DFT results

orthorhombic Rb4Al3InGa2 (Imm2) by PET-OMat-S (machine-learned potential) => incompressibility 18 GPa
monoclinic MoIr4Cu3Al4 (C2) by DFT-PBEsol => incompressibility 212 GPa
MgPb3S4 (R-3m) by PET-MAD-S 1.6 (machine-learned potential) => incompressibility 60 GPa
tetragonal Cr3Al4 (I4/mmm) by DFT-PBEsol => incompressibility 149 GPa